| compound | symmetry | case | method | remark | energy of the effective phonon mode at charge +1, 1D configuration coordinate for the +1/0 transition [meV] | E_rel (q = 0, from the q = +1 geometry) [eV] | dimensionless Huang–Rhys coupling constant S for the defect relaxing in charge state 0 from its charge +1 geometry | energy of the effective phonon mode at charge 0, 1D configuration coordinate for the +1/0 transition [meV] | FWHM at 0 K of the luminescence from electron capture by a centre of charge +1 [eV] |
|---|---|---|---|---|---|---|---|---|---|
| wurtzite GaN | P63mc | B on Ga's site next to Li on Ga's site, net spin 1 μB at charge +1 and 0 μB at charge 0, in a metastable form at charge +1 | HSE06 hybrid DFT | the same atoms are lower as another defect; such values missed their lab check | 35 | 0.77 | 16 | 44 | 0.47 |